crystal & system & theory & remark & attractive force drawing OH back to the surface after 77.11 fs [eV/Å] & attractive force drawing OH back to the surface after 98.53 fs [eV/Å] \\
\hline
rearranged form of amorphous HfO2 with F, then modified (added HF: 3.3 per nm²) & recoil ejection of OH from the surface, 8.114 eV center-of-mass recoil of OH along the outward normal, with its O atom 3.07 Å below the highest atom and 3 O-Hf bonds to the substrate, cell area 1.19 nm², T = 0 K, one trajectory & r2SCAN molecular dynamics & a learned potential made the glass & 0.31 & 0.09 \\